RPBE//r2SCAN+rVV10 run on initially bare Ru(10-10), after adsorbing 6.5 O per nm², reaction O(g) → O(surface), 0.92 nm² cell (remark: r2SCAN+rVV10 missed its lab check; r2SCAN+rVV10's magnetism here may be an artefact) finished: mean reaction energy (from zero up to this coverage) = -5.20 eV
HSE06 run on monoclinic HfO2 (P21/c), Mo on Hf's site, charge -1, spin 3/2, about C1 symmetry, nucleus: Mo with 6 O at 2.02 to 2.24 Å, part of the defect and with the most spin finished: net spin on the atom (in its Voronoi cell) = 2.445 electrons, net s spin on the atom (in its PAW sphere) = 0.009 electrons, net p spin on the atom (in its PAW sphere) = -0.003 electrons, net d spin on the atom (in its PAW sphere) = 2.174 electrons, net f spin on the atom (in its PAW sphere) = 0.002 electrons